## a-InGaZnO4 model prepared by cooling at 270 K/ps, Zn atom (bonded to 3 O; to 4 O without the defect; 1.87 Å from the defect) at an O vacancy (charge 0; the missing O was bonded to 1 Ga and 2 Zn; nearest metals Ga at 1.5 Å, Zn at 1.7 Å, Zn at 1.9 Å, Ga at 2.7 Å and Ga at 2.7 Å)
r2SCAN results
remark: such values missed their lab check; a learned potential made the glass; includes a lasting rearrangement of the glass
⁶⁷Zn NMR quadrupolar coupling parameter C_Q: 27.5 MHz
η (EFG): 0.39